According to HSE06 on r2SCAN+rVV10 geometries, the tetragonal P42/nmc phase of ZrO$_2$ with 3.12% of the O sublattice left vacant without charge compensation (clamped to the polar phase's (111) plane at -2% biaxial strain, in its own lowest orientation, Zr32O62 cell) (remark: the same calculation in r2SCAN+rVV10 missed its lab check) has a ΔE vs. polar Pca21 film of 2.5 meV per formula unit.
According to G0W0@ωB97X-D3(BJ)//ωB97X-D3(BJ), gaseous Li(Me-amd) (name: (N,N'-dimethylacetamidinato)lithium) (remark: not checked against measurements) has a binding energy of occupied level 14, counted from the highest, with levels of like energy grouped of 22.1 eV, a binding energy of occupied level 15, counted from the highest, with levels of like energy grouped of 22.9 eV, a binding energy of occupied level 16, counted from the highest, with levels of like energy grouped of 25.6 eV and a binding energy of occupied level 17, counted from the highest, with levels of like energy grouped of 28.0 eV.
According to r2SCAN+rVV10, a wurtzite-type Zn$_{0.67}$Mg$_{0.33}$O(0001) capacitor with Zr-terminated ZrN(111) electrodes at zero bias (8 cation planes thick, ordered alloy with zigzag chains of the rarer cation, rock-salt ZrN strained to fit the film, single domain) (remark: not checked against measurements) has a mean bulk cation–anion polar displacement along the out-of-plane direction of 0.61 angstrom.
At the r2SCAN level, a Zn atom (bonded to 4 O; 3.59 Å from the defect) at an O vacancy holding one H (charge -1; as H on metal; the missing O was bonded to 2 In and 1 Zn; nearest metals In at 1.5 Å, In at 1.8 Å, Zn at 2.1 Å, Ga at 3.3 Å and Zn at 3.5 Å) in underdense amorphous InGaZnO$_4$ of density 5.24 g/cm³ (remark: such values missed their lab check; a learned potential made the glass; it may ionize in a larger cell; metals trap two of the electrons, and in HSE06 such forms are almost never as stable as charge +1) shows a ⁶⁷Zn quadrupolar coupling constant C_Q of 24.0 MHz and a quadrupolar asymmetry parameter η$_Q$ of 0.24.
At the rev-vdW-DF2 level, the band of the bend of OH bonded to Si (the lower in wavenumber of 2 such; one mode per cell) at the reacting site after the step O-Ru(EtCp)* + N2H4 → O-Ru(NHNH2)* + EtCpH (earlier: Ru(EtCp)(dmpd) binds at O-H and loses dmpd as Hdmpd; dmpd = 2,4-dimethylpentadienyl) on α-cristobalite SiO$_2$(101) slab bearing 4.9 single silanols (≡Si-OH) per square nanometer of surface (1.6 nm² cell) (remark: such values missed their lab check in r2SCAN+rVV10; the product may have lower forms) shows an ω$_{harm}$ of 1046 cm^-1.
According to ωB97M-V//r2SCAN+rVV10, the reaction OH* + CF3COOH → O2CCF3* + H2O (surface group's replacement) on hydroxylated TiO$_2$ (anatase) (001), 4.7 terminal OH/nm^2 (1.28 nm² cell) (remark: not checked against measurements; a higher saddle may lie on the way; the saddle covers only a later part of the step; the saddle covers only part of the step) has a reverse barrier height with respect to the products in their adsorbed state of 0.00 eV.
At the transition-state theory on r2SCAN+rVV10 level, one Ru adatom at the triangular-microfaceted B step of the Au(111) surface (remark: this method missed its lab check on barriers; the adatom is metastable, as it's lower once it enters or rearranges the surface; a lower route may have been missed) shows a per-path rate constant for interlayer hopping down the step at 25 °C of 930 s⁻¹, a per-path rate constant for interlayer hopping down the step at 100 °C of 72000 s⁻¹, a per-path rate constant for interlayer hopping down the step at 250 °C of 1e+07 s⁻¹ and a per-path rate constant for interlayer hopping down the step at 400 °C of 1.6e+08 s⁻¹.
At the r2SCAN+rVV10 level, one triplet O2 molecule in MgAl$_2$O$_4$ (amorphous) (at one cell's bottleneck, in a ring of 3 Al, 2 Mg and 5 O atoms, centred 1.61 Å from the nearest atom of the undisturbed glass, closest contact O to O 2.21 Å, at the transition state) (remark: a learned potential made the glass; bonds of the glass change; the search can miss sites where the gas takes an electron or reacts; for the intact gas, which may also react with the glass; the gas is partly an ion, which semilocal DFT favours; a lower path may be missing) shows a Bader charge q$_{mol}$ of the molecule of -0.39 e, a spin moment on the molecule normalized to the free-molecule value of 0.83, a bond length of the molecule of 1.258 angstrom, a maximum atomic displacement of the glass of 0.83 angstrom and a strain energy stored in the glass of 1.54 eV.
According to PBEsol, the band of the antisymmetric Mo-N stretch of N bonded to C and Mo (mixed with the C-N stretch of N bonded to C and Mo; rock of CH3 bonded to C; one mode per cell) at the reacting site after the step Si-H* + Mo(NtBu)2(NMe2)2 → Si-Mo(NtBu)2(NMe2)* + HNMe2 on dimerized Si(100) slab (2×1 reconstruction, one terminal H per dimer atom) (1.2 nm² cell) (remark: not checked against measurements; the product may have lower forms; rough, from few k-points) has an in-plane infrared intensity I$_x$ + I$_y$ per cell of 17 km/mol.
At the PBEsol on HSE06 geometries level, Sc on Hf's site next to Ta on Hf's site in HfZrO4 in Pc (polar orthorhombic phase, Hf and Zr in alternate (001) planes, charge -1, spin 1/2, about C1 symmetry, nucleus: Zr with 7 O at 2.04 to 2.26 Å, 3.44 Å from the atom with the most spin) shows a Voronoi atomic spin population ρ of 0.026 electrons.
According to RPBE, BAs in #216 (under a constant hydrostatic pressure of 8 GPa, in tension along [100], other stresses relaxed, stress and strain counted from the hydrostatic state) has a tensile Cauchy stress σ at a strain of 1% of 2.61 GPa, a tensile Cauchy stress σ at a strain of 2.5% of 6.53 GPa, a tensile Cauchy stress σ at a strain of 5% of 13.1 GPa, a tensile Cauchy stress σ at a strain of 7.5% of 19.5 GPa, a tensile Cauchy stress σ at a strain of 10% of 25.8 GPa and a tensile Cauchy stress σ at a strain of 12.5% of 31.7 GPa.
According to CCSD(T) with measured sublimation enthalpies, the reaction Pt(CH3)2(cod)(g) + 5/2 chd(g) → Pt(s) + 7/2 C6H6(g) + C2H4(g) + C2H2(g) + 11/2 H2(g) (chd: 1,3-cyclohexadiene, cod: 1,5-cyclooctadiene) has a reaction enthalpy ΔH at T = 298 K of 1.93 eV.
According to r2SCAN, an O atom (bonded to 1 In and 3 Zn; 3.74 Å from the defect) at an O vacancy (charge +2; the missing O was bonded to 4 Zn; nearest metals Zn at 1.9 Å, Zn at 1.9 Å, Zn at 2.1 Å, Zn at 2.3 Å and Zn at 3.4 Å) in amorphous InZnO_x (In/Zn = 1/5) (remark: not checked against measurements; a learned potential made the glass; includes a lasting rearrangement of the glass; without the cell's charged background, about 0.2 eV higher per unit of positive charge; with the core hole its sign may differ) has an O 1s BE shift (initial state only) vs. mean O BE of the defect-free film of -0.08 eV and an O 1s BE shift (initial state only, same atom, defective minus pristine) of -0.10 eV.
According to r2SCAN on HSE06 geometries, titanium-site technetium in antiferrodistortive SrTiO$_3$ (charge +1, spin 1, about C1 symmetry) (remark: some of the distortion may be the host's own) has a net spin magnetization summed over all O sites of 0.49 electrons, a net spin magnetization summed over all Sr sites of 0.01 electrons, a net spin magnetization summed over all Tc sites of 1.38 electrons and a net spin magnetization summed over all Ti sites of 0.12 electrons.
At the r2SCAN+rVV10 level, free-standing wz-GaN(0001) (bulk space group P6_3mc, thickness of 6 cation layers) (2×2 cell, with 4 × (F⁻ added on the positive face and H⁺ added on the negative face) per 35 Å² cell) (remark: not checked against measurements; the relaxation didn't fully converge) shows a cation layer 1–2 spacing (numbering from the +P face) of 2.667 angstrom, a cation layer 2–3 spacing (numbering from the +P face) of 2.613 angstrom, a cation layer 3–4 spacing (numbering from the +P face) of 2.610 angstrom, a cation layer 4–5 spacing (numbering from the +P face) of 2.611 angstrom and a cation layer 5–6 spacing (numbering from the +P face) of 2.617 angstrom.
According to TASK on r2SCAN geometries, GaAs (F-43m) with Ca on 1.56% of the Ga sites (3.4×10²⁰ cm⁻³) (periodic array of neutral dopants, at the undoped r2SCAN lattice, no spin-orbit coupling) (remark: not checked against measurements) has an undoped-host L-valley offset E$_L$ − E$_c$ of 0.338 eV and a shift of the L-point conduction band valley relative to E$_C$ after doping of 0.003 eV.